DFT results

Crystal & Case & Method & Remark & Zn 1s binding energy shift in the initial-state approximation, relative to the Zn mean in the pristine film [eV] & Initial-state ΔBE(Zn 1s) vs. the same atom without the defect [eV] \\
\hline
amorphous Ga-Zn mixed oxide with a molar Ga-to-Zn ratio of 1:1 & Zn atom (bonded to 4 O; 2.43 Å from the defect) at an O vacancy holding one H (charge +1; as H on metal; the missing O was bonded to 1 Ga and 3 Zn; nearest metals Zn at 1.9 Å, Zn at 1.9 Å, Ga at 2.0 Å, Zn at 2.4 Å and Zn at 3.7 Å) & r²SCAN & not checked against measurements; a learned potential made the glass; without the cell's charged background, about 0.2 eV higher per unit of positive charge; with the core hole its sign may differ & 0.93 & 0.80 \\
a-In–Ga–Zn–O with cation ratio In:Ga:Zn = 5:1:6 & Zn atom (neighbours O at 1.91, 1.95 and 2.04 Å; H at 1.60 Å; nearest metal In at 2.86 Å; 1.6 Å from the defect) at an O vacancy holding one H (charge -1; as H on metal; the missing O was bonded to 3 In and 1 Zn; nearest metals Zn at 1.7 Å, In at 1.9 Å, In at 2.7 Å, Zn at 3.1 Å and In at 3.2 Å) & r²SCAN & not checked against measurements; a learned potential made the glass; metals trap two of the electrons, and in HSE06 such forms are almost never as stable as charge +1; without the cell's charged background, about 0.2 eV higher per unit of positive charge; with the core hole its sign may differ & 0.86 & 0.61 \\
a-In–Ga–Zn–O with cation ratio In:Ga:Zn = 3:1:1 & Zn atom (bonded to 4 O; 3.27 Å from the defect) at interstitial H (charge -1; as a hydroxyl; nearest metals Ga at 2.4 Å, Ga at 2.4 Å, In at 3.0 Å, In at 3.0 Å and Zn at 3.3 Å) & r²SCAN & not checked against measurements; a learned potential made the glass; metals trap two of the electrons, and in HSE06 such forms are almost never as stable as charge +1; includes a lasting rearrangement of the glass; without the cell's charged background, about 0.2 eV higher per unit of positive charge; with the core hole its sign may differ & -0.13 & -0.06 \\
amorphous Ga-Zn mixed oxide with a molar Ga-to-Zn ratio of 1:2 & Zn atom (bonded to 4 O; 3.86 Å from the defect) at an O vacancy holding one H (charge -1; as H on metal; the missing O was bonded to 2 Ga and 1 Zn; nearest metals Zn at 1.8 Å, Ga at 1.9 Å, Ga at 2.1 Å, Zn at 2.7 Å and Ga at 3.4 Å) & r²SCAN & not checked against measurements; a learned potential made the glass; metals trap two of the electrons, and in HSE06 such forms are almost never as stable as charge +1; without the cell's charged background, about 0.2 eV higher per unit of positive charge; with the core hole its sign may differ & 0.04 & 0.01 \\
a-In–Ga–Zn–O with cation ratio In:Ga:Zn = 2:1:3 & Zn atom (bonded to 4 O; 3.03 Å from the defect) at an O vacancy holding two H (charge 0; as two H on metals; the missing O was bonded to 3 In and 1 Zn; nearest metals In at 2.0 Å, In at 2.1 Å, Zn at 2.5 Å, In at 2.6 Å and Zn at 3.2 Å) & r²SCAN & not checked against measurements; a learned potential made the glass; with the core hole its sign may differ & 0.26 & 0.21 \\
amorphous In-Zn mixed oxide with a molar In-to-Zn ratio of 1:1 & Zn atom (bonded to 5 O; 3.56 Å from the defect) at an O vacancy with one H 4.2 Å away (charge +1; as H on metal; the missing O was bonded to 3 In and 1 Zn; the metals nearest to the vacant site are In at 2.0 Å, In at 2.3 Å, In at 2.5 Å, Zn at 2.6 Å and Zn at 2.6 Å) & r²SCAN & not checked against measurements; a learned potential made the glass; without the cell's charged background, about 0.2 eV higher per unit of positive charge; with the core hole its sign may differ & -0.16 & 0.10 \\
amorphous In-Ga-Zn oxide (In:Ga:Zn = 5:1:3) & Zn atom (bonded to 5 O; 3.73 Å from the defect) at an O vacancy holding one H (charge -1; as H on metal; the missing O was bonded to 2 In and 2 Zn; nearest metals Zn at 1.7 Å, Zn at 2.0 Å, In at 2.3 Å, In at 2.4 Å and Ga at 3.5 Å) & r²SCAN & not checked against measurements; a learned potential made the glass; it may ionize in a larger cell; metals trap two of the electrons, and in HSE06 such forms are almost never as stable as charge +1; without the cell's charged background, about 0.2 eV higher per unit of positive charge; with the core hole its sign may differ & -0.05 & 0.02 \\
amorphous In-Zn mixed oxide with a molar In-to-Zn ratio of 1:3 & Zn atom (bonded to 4 O; 3.99 Å from the defect) at an O vacancy (charge 0; the missing O was bonded to 2 In and 1 Zn; nearest metals In at 2.0 Å, In at 2.1 Å, Zn at 2.6 Å, Zn at 2.8 Å and Zn at 3.4 Å) & r²SCAN & not checked against measurements; a learned potential made the glass; it may ionize in a larger cell; with the core hole its sign may differ & -0.35 & -0.03 \\
a-In–Ga–Zn–O with cation ratio In:Ga:Zn = 1:1:2 & Zn atom (neighbours O at 1.87, 1.96 and 1.98 Å; nearest metal In at 3.19 Å; 2.28 Å from the defect) at an O vacancy (charge +2; the missing O was bonded to 2 In and 2 Zn; nearest metals Zn at 2.3 Å, In at 2.3 Å, In at 2.4 Å, Zn at 2.9 Å and Zn at 3.2 Å) & r²SCAN & not checked against measurements; a learned potential made the glass; includes a lasting rearrangement of the glass; without the cell's charged background, about 0.2 eV higher per unit of positive charge; with the core hole its sign may differ & 1.25 & 1.42 \\
a-In–Ga–Zn–O with cation ratio In:Ga:Zn = 3:2:1 & Zn atom (with a share of the trapped electrons; neighbours O at 1.97, 1.99 and 2.21 Å; nearest metal Ga at 2.34 Å; 2.04 Å from the defect) at an O vacancy (charge 0; the missing O was bonded to 1 In, 1 Ga and 2 Zn; nearest metals Ga at 1.7 Å, Zn at 2.0 Å, In at 2.4 Å, Zn at 2.5 Å and Ga at 3.2 Å) & r²SCAN & not checked against measurements; a learned potential made the glass; with the core hole its sign may differ & 0.68 & 0.31 \\
a-In–Ga–Zn–O with cation ratio In:Ga:Zn = 1:3:6 & Zn atom (bonded to 4 O and 1 H; to 4 O without the defect; 1.85 Å from the defect) at an O vacancy holding one H (charge +1; as H on metal; the missing O was bonded to 2 Ga and 2 Zn; nearest metals Zn at 1.8 Å, Ga at 1.9 Å, Ga at 2.4 Å, Zn at 2.4 Å and Ga at 3.5 Å) & r²SCAN & not checked against measurements; a learned potential made the glass; without the cell's charged background, about 0.2 eV higher per unit of positive charge; with the core hole its sign may differ & 0.46 & 0.20 \\
amorphous In-Zn mixed oxide with a molar In-to-Zn ratio of 2:1 & Zn atom (bonded to 5 O; to 4 O without the defect; 3.79 Å from the defect) at interstitial H (charge +1; as a hydroxyl; nearest metals Zn at 2.4 Å, In at 2.6 Å, In at 2.7 Å, In at 2.7 Å and Zn at 3.0 Å) & r²SCAN & not checked against measurements; a learned potential made the glass; includes a lasting rearrangement of the glass; without the cell's charged background, about 0.2 eV higher per unit of positive charge; with the core hole its sign may differ & -0.04 & -0.03 \\
amorphous Ga-Zn oxide (Ga:Zn = 5:1) & Zn atom (with a share of the trapped electrons; neighbours O at 2.00, 2.04 and 2.13 Å; nearest metal Ga at 2.60 Å; 1.6 Å from the defect) at an O vacancy (charge 0; the missing O was bonded to 1 Ga and 2 Zn; nearest metals Ga at 1.5 Å, Zn at 1.6 Å, Zn at 2.5 Å, Ga at 3.2 Å and Ga at 3.5 Å) & r²SCAN & not checked against measurements; a learned potential made the glass; with the core hole its sign may differ & 0.66 & 0.83 \\
amorphous Ga-Zn mixed oxide with a molar Ga-to-Zn ratio of 2:1 & Zn atom (neighbours O at 1.83, 1.93 and 1.95 Å; nearest metal Zn at 2.93 Å; 2.17 Å from the defect) at an O vacancy (charge +2; the missing O was bonded to 2 Ga and 1 Zn; nearest metals Zn at 2.2 Å, Ga at 2.9 Å, Ga at 3.4 Å, Ga at 3.4 Å and Zn at 3.4 Å) & r²SCAN & not checked against measurements; a learned potential made the glass; includes a lasting rearrangement of the glass; without the cell's charged background, about 0.2 eV higher per unit of positive charge; with the core hole its sign may differ & 1.16 & 0.73 \\
amorphous In-Ga-Zn oxide (In:Ga:Zn = 2:1:2) & Zn atom (neighbours O at 1.90, 1.94 and 2.06 Å; H at 1.60 Å; nearest metal Ga at 2.93 Å; 1.6 Å from the defect) at interstitial H (charge -1; as H on metal; nearest metals Zn at 1.6 Å, Ga at 1.8 Å, In at 2.8 Å, In at 3.1 Å and In at 3.3 Å) & r²SCAN & not checked against measurements; a learned potential made the glass; usually not the lowest form at this charge; without the cell's charged background, about 0.2 eV higher per unit of positive charge; with the core hole its sign may differ & 0.19 & 0.12 \\
amorphous InGaZnO4 of low density (4.75 g/cm³) & Zn atom (bonded to 4 O; 3.38 Å from the defect) at two interstitial H from a split H2 (charge 0; as one H on metal and a hydroxyl; the metals nearest to either H are In at 1.7 Å, Zn at 2.4 Å, Zn at 2.4 Å, In at 2.8 Å and Zn at 3.4 Å) & r²SCAN & not checked against measurements; a learned potential made the glass; the structure isn't a minimum in HSE06; with the core hole its sign may differ & -0.22 & 0.14 \\